[transition-state theory on r2SCAN+rVV10] amorphous WO3 with 4.1 OH/nm² (model of the native oxide on W), reaction O-H* + HfCl4 → O-HfCl3* + HCl at a full inhibitor layer of acetic acid (bound by AcOH + OH* → C2H3O2* + H2O; 3.4 per nm²), less one molecule per cell,, surface cell area 1.46 nm², p = 10 Pa (remark: not checked against measurements; a structure isn't fully relaxed; one patch of a glass that a learned potential made; with estimated vibrations): Arrhenius activation energy of the reaction from the adsorbed state (250 °C) = 0.91 eV, log10 of the prefactor of the reaction from the adsorbed state in s⁻¹ (250 °C) = 13.1, log10 of the rate constant of the reaction from the adsorbed state in s⁻¹ (250 °C) = 4.4
[ωB97M-V/C-PCM//B3LYP-D4] Si–O bond cleavage in Si(OH)3-OSi(OH)3 (a cluster model of SiO2) by H2SO4 in aqueous solution, 3 additional explicit water molecules, 1 M preassociated etchant, associative pathway (remark: this method missed its lab check): Gibbs energy barrier at 25 °C (largest rise from the reactants or any minimum reached first) = 66.1 kJ/mol, log10 of the Eyring rate per bond in s⁻¹ (25 °C, 1 mol/L of preassociated etchant) = 1.2